interfacial C at coincident Cu(111)/W(110), solute coverage 1 atom per 1.11 nm², 10:8 coincidence cell, 5.3° rotation, W strained -0.3% and -2.3%
functional: r²SCAN
remark: not checked against measurements; an idealized interface, with no sites tried inside the W
ΔE_seg for the lowest-energy segregation site, bulk Cu interstitial reference (negative = attractive): -1.92 eV